Simulation summary

crystal; symmetry; system; theory; remark; result
GaBP2; R3m; -; DFT-PBEsol; -; ΔEf -0.16 eV per atom
Pb4S2SeTe; R3m; -; DFT-HSE06; -; calculated bandgap energy 0.76 eV
Rh2Sn3Pb; Fmm2; under 3 GPa; WC; -; electronic density of states near the Fermi level (within about 0.2 eV) 0.415 states/eV per atom
GaNbO4; I-4; uniaxial strain ∥ [110]: +2%; evGW0@PBEsol; -; calculated lowest direct bandgap 7.322 eV
Ag10InSn; C2/m; -; PET-OMat-S (machine-learned potential); -; "GH 16.96 GPa; isotropic Young's modulus in the Voigt–Reuss–Hill (VRH) scheme 47.43 GPa; isotropic Poisson ratio (VRH) 0.399; aggregate compressional wave velocity VP 3.219 km s⁻¹; transverse elastic wave velocity in the polycrystal 1.322 km s⁻¹; ΘD (elastic) 167.8 K"
ScAuAg; I4mm; -; PET-MAD-S 1.6 (machine-learned potential); -; ΔEf -0.60 eV per atom
PdPtNi2GeSi; P4mm; -; DFT-HSE06; -; B0 205 GPa
Ta2CrCo; Fm-3m; at the lattice parameters of Ta2CrRu; DFT-HSE06; without LO-TO splitting; highest optical phonon frequency at Γ 264 1/cm
TiNbAlC; P63mc; -; PBEsol+SOC; doubtful: it includes the strain energy of another functional's geometry; ΔEf -0.71 eV per atom
MgGaTlSe2Te2; C2; shear strain of +4.5% between the [001] and [010] directions; DFT-r2SCAN; without LO-TO splitting; highest optical phonon frequency at Γ 259 1/cm
CsRbK4Te2H2; I4/mmm; uniaxial strain ∥ [110]: -4.5%; r2SCAN+D3(BJ)-ATM; -; "average electronic part of the relative permittivity 3.681; directionally averaged long-wavelength refractive index 1.919"
Ba2GeO4; I4/mmm; +2% uniaxial strain along [001], other dimensions held; DFT-HSE06; without LO-TO splitting; highest optical phonon frequency at Γ 530 1/cm